formula; case; theory; remark; result
bcc Mo(110)/N/bcc Mo(110) junction with 3.6 N atoms per nm²; lower layer first, close-packed rows parallel; r2SCAN; "this method missed its lab check; an idealized interface"; work of separation (at the weakest cut) 4.88 J/m²
Σ51 (117)[1-10] symmetric tilt coincidence site lattice boundary in fcc Cu; -; RPBE; "not checked against measurements; the cut leaves faces that lie above the crystal's plain ones"; work of separation 2.14 J/m²
Ir-Ir contact between fcc (001) faces with interfacial O at 15.2 at/nm²; lower layer first, close-packed rows parallel; RPBE; "the same calculation in r2SCAN missed its lab check; an idealized interface; the parted faces rebuild; a lower structure may exist"; work of separation (at the weakest cut) 0.72 J/m²
Σ65 (810)[001] symmetric tilt grain boundary in fcc Rh; -; r2SCAN; not checked against measurements; work of separation 3.96 J/m²
Σ9 (111)/(-1-15)[1-10] asymmetric tilt grain boundary in rock-salt TaC; -; r2SCAN; not checked against measurements; work of separation 3.97 J/m²
symmetric Σ25 (430) [001] tilt boundary in bcc tungsten; -; RPBE; not checked against measurements; work of separation 4.75 J/m²
Σ99 (771)[1-10] symmetric tilt grain boundary in rock-salt TiN; -; RPBE; "not checked against measurements; a lower structure may exist"; work of separation 2.06 J/m²
(211) TB in C11b MoSi2; -; PBEsol; not checked against measurements; work of separation 3.60 J/m²